Relaxed structures from a DFT study of N on O's site in amorphous Ga-Zn oxide (Ga:Zn = 5:1)

They can include metastable forms and reference structures, such as a clean host or a free molecule. Learned potentials proposed many of the starting structures, and made any amorphous part.

A periodic cell (Ga60NO101Zn12, charge -1), relaxed in HSE06:
174
Lattice="12.8269 0 0 0 12.8269 0 0 0 12.8269" pbc="T T T"
O 5.383 6.092 0.087
O 8.135 5.15 0.176
Ga 5.062 12.792 0.218
Ga 1.509 4.07 0.306
O 2.368 8.872 0.353
Ga 8.418 9.03 0.428
Ga 6.354 4.597 0.502
O 6.705 2.79 0.701
O 10.242 8.853 0.75
Ga 3.84 9.898 0.837
Ga 1.291 11.763 0.82
O 11.225 1.049 0.939
O 12.499 4.822 0.982
O 0.06 10.354 1.038
O 12.676 7.574 1.139
O 3.796 0.789 1.309
Ga 5.71 7.598 1.322
Ga 10.997 10.505 1.34
Ga 0.174 1.777 1.409
O 2.181 5.558 1.363
Ga 3.556 2.541 1.459
O 6.352 12.525 1.483
Ga 1.064 8.903 1.624
O 9.305 11.247 1.675
O 7.428 8.227 1.802
O 2.663 11.1 1.796
Ga 8.699 4.832 1.902
Zn 7.087 1.392 2.044
O 1.792 2.935 1.97
Ga 0.592 6.195 2.089
O 0.798 0.171 2.162
O 4.536 3.876 2.341
O 4.934 9.505 2.298
Ga 11.348 4.361 2.386
O 6.952 5.019 2.417
O 10.105 5.924 2.371
Ga 10.404 1.609 2.49
O 9.66 3.381 2.5
Ga 3.544 5.487 2.55
O 4.729 6.83 2.679
O 12.062 2.68 2.782
Zn 5.709 11.265 2.809
O 8.784 0.845 3.098
O 1.51 7.754 3.058
O 11.607 10.628 3.201
Ga 8.807 11.814 3.333
Zn 2.891 12.698 3.29
O 12.433 5.514 3.544
Ga 7.721 8.88 3.538
Ga 12.617 12.134 3.525
Ga 5.976 3.987 3.591
O 7.363 10.691 3.645
O 6.806 2.393 3.699
O 11.333 0.558 3.851
Ga 10.581 6.834 3.907
Zn 4.661 8.426 3.855
Zn 1.84 3.315 3.972
O 9.428 8.38 3.989
O 4.42 11.825 4.113
O 2.963 1.751 4.305
O 2.876 5.082 4.251
O 11.846 8.115 4.329
Ga 10.733 9.668 4.612
Ga 0.758 7.698 4.744
O 6.477 8.192 4.673
O 1.183 12.067 4.688
Ga 8.284 1.882 4.774
O 9.597 11.172 4.871
Ga 11.868 1.935 4.98
O 0.278 3.292 5.129
O 5.545 4.813 5.226
O 10.5 5.552 5.296
O 3.653 7.717 5.287
O 10.096 2.469 5.362
Ga 3.951 5.89 5.521
Ga 12.343 4.953 5.592
O 7.951 0.315 5.675
O 1.334 9.092 5.85
Ga 4.902 11.804 5.834
Ga 3.482 1.711 6.028
O 0.679 6.35 6.016
O 7.565 2.947 6.208
Ga 8.267 11.3 6.208
O 4.959 0.736 6.423
O 12.171 0.729 6.437
Ga 7.069 8.039 6.394
O 11.232 9.826 6.437
Ga 0.94 12.628 6.399
Ga 3.098 8.997 6.522
Ga 6.876 4.567 6.635
O 7.704 6.26 6.564
O 8.44 9.242 6.63
O 6.461 11.143 6.621
O 3.996 10.519 6.819
Ga 9.552 5.923 6.896
Zn 6.764 1.237 6.951
O 2.252 0.803 7.104
Ga 10.085 3.051 7.112
Ga 0.094 9.713 7.069
Zn 10.617 0.055 7.235
O 11.758 4.01 7.243
O 3.229 3.056 7.317
O 4.101 5.927 7.359
O 10.556 7.173 7.577
O 5.74 8.462 7.607
Ga 9.978 8.866 7.621
O 0.88 11.27 7.64
O 9.241 11.739 7.745
O 9.105 4.397 7.833
Zn 1.088 7.11 7.84
O 2.849 8.109 8.11
O 9.949 1.62 8.247
Ga 4.139 4.319 8.205
Ga 5.753 10.341 8.152
O 6.024 4.237 8.286
O 0.092 8.66 8.539
Ga 4.518 7.51 8.633
Ga 2.356 1.78 8.704
O 6.983 0.963 8.803
Ga 12.644 4.13 8.86
O 1.025 5.524 8.867
O 7.194 10.236 9.33
O 4.757 11.531 9.267
Ga 8.671 1.005 9.449
N 9.992 9.355 9.413
Ga 8.926 10.849 9.388
O 0.924 2.762 9.488
Ga 1.222 11.463 9.482
Zn 5.375 0.476 9.706
O 1.531 0.401 9.772
O 3.917 1.822 9.766
Zn 9.475 4.039 9.808
O 3.479 4.452 9.932
Ga 6.49 4.992 9.93
Ga 11.75 9.277 9.864
O 5.383 6.469 9.958
O 12.313 11.098 9.995
O 11.347 4.294 10.118
O 8.212 5.475 10.195
O 4.864 8.895 10.204
Ga 2.029 5.529 10.388
O 2.242 10.276 10.413
O 9.015 12.329 10.497
Ga 4.043 10.523 10.597
O 8.618 2.439 10.67
Ga 0.52 1.517 10.936
Zn 6.84 9.244 10.917
O 11.495 1.049 10.963
Ga 4.218 3.11 11.035
O 2.815 7.069 10.979
O 5.984 3.746 11.228
O 12.515 8.5 11.335
Zn 1.643 8.626 11.361
Ga 11.856 12.106 11.447
Ga 4.597 7.261 11.505
O 5.795 0.921 11.631
O 0.83 4.975 11.631
Ga 8.781 6.293 11.723
Ga 7.251 2.069 11.914
Ga 11.72 4.723 11.931
O 7.945 7.89 11.863
O 10.627 6.335 11.963
O 0.699 12.54 12.139
Ga 10.318 1.819 12.259
O 7.747 10.473 12.349
O 4.326 11.212 12.33
O 10.642 11.294 12.447
O 0.651 2.431 12.545
Ga 8.854 11.928 12.518
O 3.328 3.377 12.61
O 10.483 3.56 12.593
Ga 11.454 7.805 12.653
O 5.056 8.584 12.732
O 8.67 0.943 12.78
